Simulation summary

According to optB88-vdW on rev-vdW-DF2 geometries, an ordered monolayer of the carboxylic acid C7HF5O2 (R-COOH → RCOO* + ½ H2, R = pentafluorophenyl) on bare Ni(111) (3.21 molecules per nm², 2 per cell) (remark: not checked against measurements; uncertain by about 0.2 μB) has a change in the ferromagnetic slab's spin magnetic moment on monolayer formation of 0.1 μB per molecule.